DFT results

HSE06 + Boltzmann transport with a constant mean free path predicts that alpha-molybdenum disilicide (space group I4/mmm) (crystal structure from r2SCAN) (remark: the same calculation in r2SCAN missed its lab check) has an apparent carrier density from the size of the mean Hall coefficient at 295 K of 0.778 ×10²² cm⁻³ and a Hall mobility at 295 K per nm of mean free path of 1.10 cm²/(V s).

LAK + Boltzmann transport with a constant mean free path predicts that L21 Ni2HfSn (crystal structure from r2SCAN) (remark: the same calculation in r2SCAN missed its lab check) has an apparent carrier density from the size of the mean Hall coefficient at 295 K of 1.85 ×10²² cm⁻³ and a Hall mobility at 295 K per nm of mean free path of 2.37 cm²/(V s).

r2SCAN + Boltzmann transport with a constant mean free path predicts that BaAl2Si2 (space group Cmcm) (crystal structure from r2SCAN, cell edges a, c, b in order of increasing length) (remark: this method missed its lab check) has an apparent carrier density from the size of the mean Hall coefficient at 295 K of 0.541 ×10²² cm⁻³ and a Hall mobility at 295 K per nm of mean free path of 2.06 cm²/(V s).

r2SCAN + SOC + Boltzmann transport with a constant mean free path gives Nb5Ga13 (space group Cmmm) (r²SCAN geometry, c < a < b setting) (remark: the same calculation in r2SCAN missed its lab check; so anisotropic that a polycrystal's value can lie far from the mean) an apparent carrier density from the size of the mean Hall coefficient at 295 K of 0.829 ×10²² cm⁻³ and a Hall mobility at 295 K per nm of mean free path of 2.62 cm²/(V s).

PBEsol + Boltzmann transport with a constant mean free path predicts that Ca3Ag8 (space group Im-3m) (crystal structure from r2SCAN) (remark: the same calculation in r2SCAN missed its lab check) has an apparent carrier density from the size of the mean Hall coefficient at 295 K of 1.49 ×10²² cm⁻³ and a Hall mobility at 295 K per nm of mean free path of 1.96 cm²/(V s).

LAK + Boltzmann transport with a constant mean free path gives Y2Ir3Ge5 (space group Ibam) (r2SCAN structure, axes c < a < b) (remark: the same calculation in r2SCAN missed its lab check) an apparent carrier density from the size of the mean Hall coefficient at 295 K of 1.81 ×10²² cm⁻³ and a Hall mobility at 295 K per nm of mean free path of 1.13 cm²/(V s).

PBEsol + Boltzmann transport with a constant mean free path predicts that Nb6Zn7 (space group R-3m) (crystal structure from r2SCAN) (remark: the same calculation in r2SCAN missed its lab check) has an apparent carrier density from the size of the mean Hall coefficient at 295 K of 1.78 ×10²² cm⁻³ and a Hall mobility at 295 K per nm of mean free path of 1.20 cm²/(V s).

r2SCAN + SOC + Boltzmann transport with a constant mean free path gives CaSn (space group Cmcm) (r²SCAN geometry, c < a < b setting) (remark: the same calculation in r2SCAN missed its lab check) an apparent carrier density from the size of the mean Hall coefficient at 295 K of 0.849 ×10²² cm⁻³ and a Hall mobility at 295 K per nm of mean free path of 2.30 cm²/(V s).

r2SCAN + Boltzmann transport with a constant mean free path gives Sc3PbC (space group Pm-3m) (crystal structure from r2SCAN) (remark: this method missed its lab check) an apparent carrier density from the size of the mean Hall coefficient at 295 K of 1.46 ×10²² cm⁻³ and a Hall mobility at 295 K per nm of mean free path of 2.12 cm²/(V s).

PBEsol + Boltzmann transport with a constant mean free path gives Pd13Ga5 (space group C2/m) (r2SCAN-optimized geometry with lattice parameters b < c < a) (remark: the same calculation in r2SCAN missed its lab check) an apparent carrier density from the size of the mean Hall coefficient at 295 K of 2.46 ×10²² cm⁻³ and a Hall mobility at 295 K per nm of mean free path of 1.14 cm²/(V s).

HSE06 + Boltzmann transport with a constant mean free path predicts that Re3B (space group Cmcm) (crystal structure from r2SCAN, cell edges a, c, b in order of increasing length) (remark: the same calculation in r2SCAN missed its lab check; so anisotropic that a polycrystal's value can lie far from the mean) has an apparent carrier density from the size of the mean Hall coefficient at 295 K of 4.87 ×10²² cm⁻³ and a Hall mobility at 295 K per nm of mean free path of 1.36 cm²/(V s).

HSE06 + Boltzmann transport with a constant mean free path predicts that LuAu3Al7 (space group R-3c) (crystal structure from r2SCAN) (remark: the same calculation in r2SCAN missed its lab check; so anisotropic that a polycrystal's value can lie far from the mean) has an apparent carrier density from the size of the mean Hall coefficient at 295 K of 0.671 ×10²² cm⁻³ and a Hall mobility at 295 K per nm of mean free path of 3.35 cm²/(V s).

PBEsol + Boltzmann transport with a constant mean free path gives Hf5CuSb3 (space group P63/mcm) (crystal structure from r2SCAN) (remark: the same calculation in r2SCAN missed its lab check; so anisotropic that a polycrystal's value can lie far from the mean) an apparent carrier density from the size of the mean Hall coefficient at 295 K of 1.08 ×10²² cm⁻³ and a Hall mobility at 295 K per nm of mean free path of 2.58 cm²/(V s).

PBEsol + Boltzmann transport with a constant mean free path predicts that NbRuB (space group Pmma) (r2SCAN-optimized geometry with lattice parameters b < c < a) (remark: the same calculation in r2SCAN missed its lab check; so anisotropic that a polycrystal's value can lie far from the mean) has an apparent carrier density from the size of the mean Hall coefficient at 295 K of 1.42 ×10²² cm⁻³ and a Hall mobility at 295 K per nm of mean free path of 2.93 cm²/(V s).

r2SCAN + Boltzmann transport with a constant mean free path predicts that LiLuSn (space group P63mc) (crystal structure from r2SCAN) (remark: this method missed its lab check; the bands' parts of the mean Hall coefficient nearly cancel, so unequal scattering could change even its sign) has an apparent carrier density from the size of the mean Hall coefficient at 295 K of 9.73 ×10²² cm⁻³ and a Hall mobility at 295 K per nm of mean free path of 0.121 cm²/(V s).

LAK + Boltzmann transport with a constant mean free path gives LaOs2Si2 (space group I4/mmm) (r2SCAN structure) (remark: the same calculation in r2SCAN missed its lab check; so anisotropic that a polycrystal's value can lie far from the mean) an apparent carrier density from the size of the mean Hall coefficient at 295 K of 1.95 ×10²² cm⁻³ and a Hall mobility at 295 K per nm of mean free path of 2.01 cm²/(V s).

LAK + Boltzmann transport with a constant mean free path gives NaLuPd6O8 (space group Pm-3) (crystal structure from r2SCAN) (remark: the same calculation in r2SCAN missed its lab check; it has a gap, or nearly one, in some functional, so may be no metal) an apparent carrier density from the size of the mean Hall coefficient at 295 K of 0.228 ×10²² cm⁻³ and a Hall mobility at 295 K per nm of mean free path of 2.52 cm²/(V s).

r2SCAN + SOC + Boltzmann transport with a constant mean free path predicts that TlCu2S2 (space group I4/mmm) (crystal structure from r2SCAN) (remark: the same calculation in r2SCAN missed its lab check; so anisotropic that a polycrystal's value can lie far from the mean) has an apparent carrier density from the size of the mean Hall coefficient at 295 K of 1.57 ×10²² cm⁻³ and a Hall mobility at 295 K per nm of mean free path of 1.88 cm²/(V s).

r2SCAN + SOC + Boltzmann transport with a constant mean free path gives Pd5Pb3 (space group C2/c) (crystal structure from r²SCAN, lattice constants ordered c < b < a) (remark: the same calculation in r2SCAN missed its lab check) an apparent carrier density from the size of the mean Hall coefficient at 295 K of 3.42 ×10²² cm⁻³ and a Hall mobility at 295 K per nm of mean free path of 0.870 cm²/(V s).

PBEsol + Boltzmann transport with a constant mean free path predicts that VRh (space group P4/mmm) (crystal structure from r2SCAN) (remark: the same calculation in r2SCAN missed its lab check; the lattice has imaginary phonons at 295 K in one or more functionals) has an apparent carrier density from the size of the mean Hall coefficient at 295 K of 8.60 ×10²² cm⁻³ and a Hall mobility at 295 K per nm of mean free path of 1.41 cm²/(V s).

PBEsol + Boltzmann transport with a constant mean free path predicts that LaPdPb (space group P-62m) (crystal structure from r2SCAN) (remark: the same calculation in r2SCAN missed its lab check; so anisotropic that a polycrystal's value can lie far from the mean) has an apparent carrier density from the size of the mean Hall coefficient at 295 K of 1.58 ×10²² cm⁻³ and a Hall mobility at 295 K per nm of mean free path of 1.01 cm²/(V s).

HSE06 + Boltzmann transport with a constant mean free path gives alpha-calcium (crystal structure from r2SCAN) (remark: the same calculation in r2SCAN missed its lab check) an apparent carrier density from the size of the mean Hall coefficient at 295 K of 26.5 ×10²² cm⁻³ and a Hall mobility at 295 K per nm of mean free path of 0.182 cm²/(V s).

r2SCAN + SOC + Boltzmann transport with a constant mean free path predicts that AuCu3-type YIn3 (space group Pm-3m) (crystal structure from r2SCAN) (remark: the same calculation in r2SCAN missed its lab check) has an apparent carrier density from the size of the mean Hall coefficient at 295 K of 7.89 ×10²² cm⁻³ and a Hall mobility at 295 K per nm of mean free path of 0.694 cm²/(V s).

r2SCAN + SOC + Boltzmann transport with a constant mean free path predicts that rhodium diselenide (space group Pnma) (r2SCAN-optimized geometry with lattice parameters b < c < a) (remark: the same calculation in r2SCAN missed its lab check; it has a gap, or nearly one, in some functional, so may be no metal) has an apparent carrier density from the size of the mean Hall coefficient at 295 K of 0.209 ×10²² cm⁻³ and a Hall mobility at 295 K per nm of mean free path of 2.14 cm²/(V s).

HSE06 + Boltzmann transport with a constant mean free path gives hcp Zn (space group P63/mmc) (r2SCAN structure) (remark: the same calculation in r2SCAN missed its lab check) an apparent carrier density from the size of the mean Hall coefficient at 295 K of 3.97 ×10²² cm⁻³ and a Hall mobility at 295 K per nm of mean free path of 1.66 cm²/(V s).

LAK + Boltzmann transport with a constant mean free path predicts that LuPd2Ge (space group Pnma) (crystal structure from r²SCAN, lattice constants ordered c < b < a) (remark: the same calculation in r2SCAN missed its lab check) has an apparent carrier density from the size of the mean Hall coefficient at 295 K of 1.33 ×10²² cm⁻³ and a Hall mobility at 295 K per nm of mean free path of 1.44 cm²/(V s).

HSE06 + Boltzmann transport with a constant mean free path predicts that Nb3Te4 (space group P63/m) (crystal structure from r2SCAN) (remark: the same calculation in r2SCAN missed its lab check; without dispersion, so weakly bound layers or chains may lie too far apart; so anisotropic that a polycrystal's value can lie far from the mean; numerically unsure, as it hardly conducts in one direction) has an apparent carrier density from the size of the mean Hall coefficient at 295 K of 0.0876 ×10²² cm⁻³.

r2SCAN + SOC + Boltzmann transport with a constant mean free path gives MnP-type zirconium monotelluride (r2SCAN-optimized geometry with lattice parameters b < c < a) (remark: the same calculation in r2SCAN missed its lab check) an apparent carrier density from the size of the mean Hall coefficient at 295 K of 0.482 ×10²² cm⁻³ and a Hall mobility at 295 K per nm of mean free path of 3.04 cm²/(V s).

LAK + Boltzmann transport with a constant mean free path gives skutterudite LaOs4P12 (crystal structure from r2SCAN) (remark: the same calculation in r2SCAN missed its lab check) an apparent carrier density from the size of the mean Hall coefficient at 295 K of 0.660 ×10²² cm⁻³ and a Hall mobility at 295 K per nm of mean free path of 2.20 cm²/(V s).

PBEsol + Boltzmann transport with a constant mean free path gives YRh3Si2 (space group P6/mmm) (r2SCAN structure) (remark: the same calculation in r2SCAN missed its lab check; so anisotropic that a polycrystal's value can lie far from the mean) an apparent carrier density from the size of the mean Hall coefficient at 295 K of 1.50 ×10²² cm⁻³ and a Hall mobility at 295 K per nm of mean free path of 2.43 cm²/(V s).

PBEsol + Boltzmann transport with a constant mean free path predicts that BaPtSi3 (space group I4mm) (r2SCAN structure) (remark: the same calculation in r2SCAN missed its lab check) has an apparent carrier density from the size of the mean Hall coefficient at 295 K of 3.34 ×10²² cm⁻³ and a Hall mobility at 295 K per nm of mean free path of 1.12 cm²/(V s).

LAK + Boltzmann transport with a constant mean free path predicts that Rh6Sn4B (space group P63/mmc) (r2SCAN structure) (remark: the same calculation in r2SCAN missed its lab check; so anisotropic that a polycrystal's value can lie far from the mean) has an apparent carrier density from the size of the mean Hall coefficient at 295 K of 0.967 ×10²² cm⁻³ and a Hall mobility at 295 K per nm of mean free path of 1.81 cm²/(V s).